WMo$_{2}$Se$_{4}$Te$_{2}$ (space group P3m1), uniaxial strain ∥ [11$\bar{2}$0]: +2.4% by rev-vdW-DF2 -> hole mass (harmonic mean over directions) 0.698 m_e, energy relative to the unstrained cell 5.546 meV/atom, uniaxial stress, positive in tension 3.232 GPa
CO$_{2}$ (space group P4$_{2}$/mnm), at 2 GPa by rVV10 (remark: doubtful: two programs disagree under rVV10) -> hole mass (harmonic mean over directions) 2.387 m_e
Rb$_{3}$KCu$_{2}$As$_{2}$ (space group Pm), in the Rb$_{3}$KCu$_{2}$P$_{2}$ lattice by AM05 (remark: doubtful) -> hole mass (harmonic mean over directions) 1.810 m_e
SrMg₃PbN₄ (space group No. 8) by WC (remark: doubtful: the gap is so narrow that the bands may be inverted) -> hole mass (harmonic mean over directions) 1.076 m_e
MgZn$_{4}$O$_{5}$ (space group Immm) by r²SCAN (remark: doubtful) -> hole mass (harmonic mean over directions) 1.037 m_e
ZnTlGaSe2Te2 (space group C2) by r²SCAN -> hole mass (harmonic mean over directions) 0.227 m_e, shear modulus (Hill average) 18.50 GPa, Young's modulus (Hill average) 46.78 GPa, Poisson's ratio (Hill average) 0.264, longitudinal speed of sound in a polycrystal 3.106 km/s
AlGaNb2O8 (space group Cm) by GGA-PBEsol (remark: doubtful: two programs disagree under PBEsol) -> hole mass (harmonic mean over directions) 2.720 m_e
HfTi$_{3}$O$_{8}$ (space group Cm), biaxially strained by +2% in the (001) plane by GGA-PBEsol -> hole mass (harmonic mean over directions) 2.305 m_e, energy relative to the unstrained cell 7.538 meV/atom, mean in-plane stress, positive in tension 5.201 GPa
MgCd$_{3}$Po$_{4}$ (space group P$\bar{4}$3m) by LAK (remark: doubtful: the gap is so narrow that the bands may be inverted) -> hole mass (harmonic mean over directions) 0.050 m_e
KGaSe$_{2}$ (space group I$\bar{4}$2d) by MS2 -> hole mass (harmonic mean over directions) 0.658 m_e
Al$_{4}$P$_{3}$Sb (space group P$\bar{4}$m2), in the Al$_{4}$As$_{3}$Sb lattice by BEEF-vdW (remark: doubtful) -> hole mass (harmonic mean over directions) 0.375 m_e
β-tridymite SiO$_{2}$ by GLLB-SC (remark: doubtful) -> hole mass (harmonic mean over directions) 1.677 m_e
Rb3AlF6 (space group I4/mmm), on the lattice of Cs3AlF6 by GGA-PBEsol (remark: doubtful) -> hole mass (harmonic mean over directions) 7.056 m_e
CSe$_{2}$ (space group Pa$\bar{3}$), at 3 GPa by vdW-DF2 -> hole mass (harmonic mean over directions) 0.901 m_e
Be$_{3}$HgZn$_{3}$Te$_{7}$ (space group R3m) by GGA-PBEsol -> hole mass (harmonic mean over directions) 0.329 m_e
C$_{4}$H$_{10}$S (space group P1) by DFT-LDA -> hole mass (harmonic mean over directions) 3.911 m_e
BaBiSe$_{2}$F (space group P4/nmm) by r²SCAN -> hole mass (harmonic mean over directions) 0.316 m_e, median energy of the optical transitions 2.147 eV
C2H7N3O2 (space group P-1), +2.4% biaxial strain in the (010) plane by HSE06+D3 (remark: doubtful: two programs disagree under rVV10) -> hole mass (harmonic mean over directions) 3.897 m_e
SeS (space group P1) by DFT-LDA (remark: doubtful) -> hole mass (harmonic mean over directions) 0.753 m_e
chalcopyrite AgGaS$_{2}$ (space group I$\bar{4}$2d), biaxially strained by +2.4% in the (100) plane by r²SCAN -> hole mass (harmonic mean over directions) 0.522 m_e, median energy of the optical transitions 6.005 eV, energy relative to the unstrained cell 4.751 meV/atom, mean in-plane stress, positive in tension 1.512 GPa
C$_{8}$H$_{26}$Al$_{2}$N$_{4}$ (space group P$\bar{1}$) by r2SCAN+D3(BJ) (remark: doubtful: the cell isn't fully relaxed) -> hole mass (harmonic mean over directions) 2.898 m_e
C$_{2}$H$_{6}$N$_{10}$O$_{2}$ (space group P$\bar{1}$) by r2SCAN+D3(BJ) (remark: doubtful) -> hole mass (harmonic mean over directions) 4.894 m_e
C$_{30}$H$_{12}$O$_{4}$ (space group P$\bar{1}$), at 8 GPa by non-SCC DFTB+LJ (tight binding) (remark: doubtful) -> hole mass (harmonic mean over directions) 2.261 m_e
CaTaNO₂ (space group No. 123) by SCAN -> hole mass (harmonic mean over directions) 0.300 m_e